Calculated properties

| crystal | case | method | remark | result |
|---|---|---|---|---|
| a-InGaZnO (In:Ga:Zn = 3:2:1) | O atom (bonded to 2 In and 2 Ga; 2.94 Å from the defect) at an O vacancy (charge 0; the missing O was bonded to 1 In, 1 Ga and 1 Zn; nearest metals Zn at 2.1 Å, In at 2.3 Å, Ga at 2.5 Å, Ga at 2.6 Å and Zn at 3.2 Å) | HSE06 on r2SCAN geometries | such values missed their lab check; a learned potential made the glass | nuclear quadrupole coupling constant C_Q of ¹⁷O 4.03 MHz |
| amorphous In-Zn-O with In:Zn = 5:1 | O atom (bonded to 3 In and 1 Zn; 2.69 Å from the defect) at interstitial H (charge -1; as H on metal; nearest metals In at 1.9 Å, In at 2.0 Å, Zn at 2.7 Å, In at 3.2 Å and In at 3.4 Å) | r2SCAN | such values missed their lab check; a learned potential made the glass; usually not the lowest form at this charge; the sign means little, as η is near 1 | nuclear quadrupole coupling constant C_Q of ¹⁷O -1.90 MHz; quadrupole asymmetry parameter η 0.90 |